Crystal; Space group; System; Functional; Remark; Substitution energy [eV]
chalcopyrite copper indium ditelluride; -; Al_In, sublattice concentration 1/8; DFT (PBEsol); -; -0.23
Hf₄IrPd; P4/mcc; Au_Pd, sublattice concentration 1/4; PET-OMat-S (machine-learned potential); -; 0.38
Sc₆CrTe₂; P6̄2m; I_Te, sublattice concentration 1/6; hybrid DFT (HSE06); -; 1.67
Ca₄AsBiO; I4mm; N_O, sublattice concentration 1/5; r2SCAN+D3(BJ); -; 4.83
stannite-type Cu₂ZnGeTe₄; -; vanadium incorporated on the zinc sublattice, sublattice concentration 1/5; DFT-LDA; doubtful: it includes the strain energy of another functional's geometry; 1.67
WPd₁₂; Im3̄; Co_Pd, sublattice concentration 1/24; PET-OMat-S (machine-learned potential); -; 0.50
VMnRuCo; F-43m; Cu substituting for Mn, 1 in 8; PET-OMat-S (machine-learned potential); -; 0.30
BaPdAuGe₂; Cmme; Sr_Ba, sublattice concentration 1/6; DFT (r2SCAN); -; -0.07
Y₂ScInN₄; Pmm2; C_N (next to 3 In, 2 Sc and 1 Y), sublattice concentration 1/16; DFT (PBEsol); -; 3.41
HfGe₂ (hafnium digermanide); C2/c; Ta_Hf, sublattice concentration 1/10; optB86b-vdW; doubtful: it includes the strain energy of another functional's geometry; 1.43
Si₂S₃Se; Cm; Cl_S (site 2 of 3), sublattice concentration 1/24; PET-OMat-S+D3(BJ) (machine-learned potential); -; 0.48
CuAu-type copper indium disulfide; -; Fe_Cu, sublattice concentration 1/8; hybrid DFT (HSE06); doubtful: it includes the strain energy of another functional's geometry; 0.47
In₃Ga₃As₂Sb₄; P3m1; Pb_In (site 1 of 3), sublattice concentration 1/9; DFT-LDA; doubtful: it includes the strain energy of another functional's geometry; 0.91
Ca2Al2O5; Ima2; Y substituting for Ca, 1 in 8; r2SCAN+D3(BJ); -; 0.80
Bi₂Pt₂O₇ (bismuth platinate); Fd3̄m; Cr_Pt, sublattice concentration 1/8; DFT (r2SCAN); -; -4.27
ZrFe₃Ge₂; P6₃/mmc; Ru_Fe (14-fold site), sublattice concentration 1/18; DFT (PBEsol); -; 1.00
L12 Fe₃Pt; Pm3̄m; W_Pt, sublattice concentration 1/8; hybrid DFT (HSE06); doubtful: it includes the strain energy of another functional's geometry; 3.68
alpha-MoB2; P6/mmm; Cl substituting for B, 1 in 16; WC; doubtful: it includes the strain energy of another functional's geometry; 4.87
monoclinic Ba₂BiTaO₆; -; Cr_Bi, sublattice concentration 1/4; r2SCAN+rVV10; -; -2.40
CaO (calcia); -; Sb_Ca, sublattice concentration 1/16; DFT (PBEsol); -; 6.57
TaNb₂MoCo₈; P3m1; Rh_Co (site 2 of 4), sublattice concentration 1/24; PET-OMat-S (machine-learned potential); -; -0.09
Ta₅GaSi₂; Fmmm; Zn_Ga, sublattice concentration 1/4; DFT (PBEsol); -; 0.88
Ba₂Au₃AgGa₄; C222; Cs_Ba, sublattice concentration 1/6; PET-OMat-S (machine-learned potential); -; 1.93
In₂GaAlN₄; P4̄2m; Sn_Ga, sublattice concentration 1/4; r2SCAN+SOC; doubtful; 1.98